Calculated properties

| Crystal | System | Functional | Remark | Result |
|---|---|---|---|---|
| H-terminated Si(001)-(2×1) under +1.5% in-plane strain | reaction SiH4(g) + H* → SiH3* + H2(g) (exchange with a surface group; the molecule's Si atom gives one of its own H atoms to the leaving group, and takes the surface's) at a surface Si atom, 2.44 nm² supercell | transition-state theory on ωB97M-V//r2SCAN+rVV10 | not checked against measurements | log10(rate/s⁻¹) per free site from the gas at 1 Torr, 400 °C -11.9; log10(rate/s⁻¹) per free site from the gas at 1 Torr, 600 °C -7.9; log10(rate/s⁻¹) per free site from the gas at 1 Torr, 800 °C -5.2; log10(rate/s⁻¹) per free site from the gas at 1 Torr, 1000 °C -3.4; lg(k/s⁻¹), adsorbed state → TS, at 400 °C -5.0; lg(k/s⁻¹), adsorbed state → TS, at 600 °C -0.6 |
| α-cristobalite SiO2(101) with 4.9 single Si-OH groups per nm² | reaction O-Sn(NMe2)3* + NH2 → O-Sn(NMe2)2(NMeCH2)* + NH3 (hydrogen abstraction by a radical; following O-H* + Sn(NMe2)4 → O-Sn(NMe2)3* + HNMe2; the grafted Sn is bonded to one O of the surface), 1.63 nm² supercell | transition-state theory on HSE06-D3(BJ)//r2SCAN+rVV10 | not checked against measurements; a lower path may exist; depends on whether the radical takes a hydrogen bond | log10(rate/s⁻¹) per free site from the gas at 1 Torr, 100 °C 3.6; log10(rate/s⁻¹) per free site from the gas at 1 Torr, 200 °C 3.5; log10(rate/s⁻¹) per free site from the gas at 1 Torr, 300 °C 3.5; log10(rate/s⁻¹) per free site from the gas at 1 Torr, 400 °C 3.5 |
| bare silicon (001) wafer surface, 2×1 reconstructed | reaction NH3(g) → NH2* + H* (dissociative adsorption) at the two atoms of one dimer (bare Ge and bare Ge), 2.36 nm² supercell | transition-state theory on HSE06-D3(BJ)//r2SCAN+rVV10 | r2SCAN+rVV10 missed its lab check on barriers | log10(rate/s⁻¹) per free site from the gas at 1 Torr, 600 °C 1.3; log10(rate/s⁻¹) per free site from the gas at 1 Torr, 800 °C 1.5; log10(rate/s⁻¹) per free site from the gas at 1 Torr, 1000 °C 1.7 |